Computed values

the B20 NiSi(001) surface (space group P213) (8.9-Å-thick slab) was studied in PW91, where its surface energy equals 0.95 J/m2.
Within PBE, the ordered Mg0.5Cd0.5S0.5Se0.5(11-20) surface (space group P3m1) (8.3-Å-thick slab) (remark: doubtful: it includes the strain energy of another functional's geometry) is found to have a surface energy of 0.35 J/m2.
Within PBE+D3, a (10-10)-oriented surface of zincite (ZnO) (11.2-Å-thick slab) is found to have a surface energy of 1.36 J/m2.
Within PBE, the fct PtFe(110) surface (11.4-Å-thick slab) (remark: doubtful: it includes the strain energy of another functional's geometry) is found to have a surface energy of 2.16 J/m2.
the face-centered cubic Cu(001) surface (10.9-Å-thick slab) was studied in PBE, where its surface energy equals 1.44 J/m2. Measurements on Cu (Fm-3m) find a mean surface energy of 1.75 J/m² (in ultra high vacuum or helium).
Within PBE, the (110) surface of B2 NiAl (space group Pm-3m) (18.2 Å film) (remark: doubtful: it includes the strain energy of another functional's geometry) is found to have a surface energy of 1.56 J/m2.
The (010) surface of Nb2CN (space group C2/m) (6.3 Å film) was studied in PET-OMat-S (machine-learned potential), where its surface energy equals 2.37 J/m2.
Within PBE, the PtPdSi2(100) surface (space group Pmn21) (5.4-Å-thick slab) is found to have a surface energy of 1.35 J/m2.